Calculated properties

According to LDA, a (0001) slab of silicon dioxide (about 13 Å thick, with S for the outermost O) has an electron affinity (EA) of 4.29 eV. According to BLYP, a (11$\bar{2}$0) slab of cadmium(II) sulfide (about 8 Å thick, with Te for the outermost S) has an electron affinity (EA) of 3.51 eV. According to HSE03, a (11-20) film of HgCdSe2 (about 9 Å thick) has an electron affinity (EA) of 4.47 eV. At the r²SCAN level, the ordered Sn$_{0.75}$Ge$_{0.25}$ (11$\bar{2}$0) surface (P3m1, trigonal) (9.1 Å film, hydrogen-capped) shows an electron affinity (EA) of 3.76 eV. At the GGA-PBE level, the rock-salt strontia (001) surface (13.0 Å film) shows an electron affinity (EA) of 1.16 eV. Experimentally, SrO (Fm-3m) has an electron affinity of 1 eV. At the revTPSS level, the (11-20) surface of InAlCTe (R3m) (7.7 Å film) shows an electron affinity (EA) of 3.81 eV. According to GGA-PBE, the ordered In$_{0.8}$Al$_{0.2}$As$_{0.4}$Sb$_{0.6}$ (11$\bar{2}$0) surface (R3m, rhombohedral) (4.5 Å film) has an electron affinity (EA) of 3.71 eV. According to PBE+D3, the rhombohedral caesium germanium bromide (11$\bar{2}$0) surface (R3m, rhombohedral) (8.0 Å film) has an electron affinity (EA) of 3.21 eV. At the RPBE level, the Cd$_{\mathrm{Al}}$ defect (next to 1 Al and 3 S) in a sheet of ordered AlSe$_{0.5}$S$_{0.5}$ (12.5% Cd) (remark: doubtful) shows an electron affinity (EA) of 5.97 eV. At the optB86b-vdW level, the Si$_{2}$CGe (11$\bar{2}$0) surface (P3m1, trigonal) (3.5 Å film) shows an electron affinity (EA) of 4.50 eV. According to rVV10, a two-dimensional structure of ordered Sn$_{0.5}$Ge$_{0.5}$S (Pmc2$_{1}$, orthorhombic) (3 layers) (remark: doubtful) has an electron affinity (EA) of 3.35 eV. At the GGA-PBEsol level, the (10-10) surface of AuScO2 (P63/mmc) (8.4 Å film) shows an electron affinity (EA) of 3.18 eV. At the r²SCAN level, a two-dimensional structure of Hf$_{2}$ZrSe$_{2}$S$_{4}$ shows an electron affinity (EA) of 5.10 eV. At the GGA-PBE level, the titanium orthosilicate (010) surface (Cmmm, orthorhombic) (9.4 Å film) shows an electron affinity (EA) of 6.82 eV. According to GGA-PBE, the ordered In$_{0.8}$Ga$_{0.2}$P (11$\bar{2}$0) surface (R3m, rhombohedral) (4.1 Å film) has an electron affinity (EA) of 3.60 eV. According to LDA, the strontium iron arsenide (101) surface (I4/mmm, tetragonal) (3.8 Å film) (remark: doubtful) has an electron affinity (EA) of 4.45 eV. At the GGA-PBE level, the indium sesquioxide (0001) surface (P3$_{1}$21, trigonal) (7.4 Å film) shows an electron affinity (EA) of 5.96 eV. In the lab, In2O3 (Ia-3) shows an electron affinity of 4.5 eV. At the HSE06@PBE level, a two-dimensional structure of ordered In$_{0.5}$Ga$_{0.5}$Se (P3m1, trigonal) (4 layers) shows an electron affinity (EA) of 4.49 eV. At the LDA level, a sheet of GeSb2Te4 (R3m) (1 layer) (remark: doubtful) shows an electron affinity (EA) of 4.28 eV. At the LDA level, the (110) surface of MgO (F-43m) (11.2 Å film) shows an electron affinity (EA) of 2.87 eV. Experiment gives MgO (Fm-3m) an electron affinity of 1.2 eV. According to r²SCAN, a two-dimensional structure of HfSnS$_{3}$Se (remark: doubtful) has an electron affinity (EA) of 6.16 eV. At the HSE06@PBE level, the (010) surface of MgHf2O5 (Cmcm) (10.4 Å film) shows an electron affinity (EA) of 3.21 eV. According to GGA-PBEsol, the MgZn$_{2}$O$_{3}$ (010) surface (Imm2, orthorhombic) (4.8 Å film) has an electron affinity (EA) of 4.03 eV. According to PBE+D3(BJ), a (100) slab of Mg$_{3}$H$_{2}$Cl$_{4}$ (about 7 Å thick (on the ordered crystal's own axes), with I for the outermost Cl) has an electron affinity (EA) of 3.19 eV.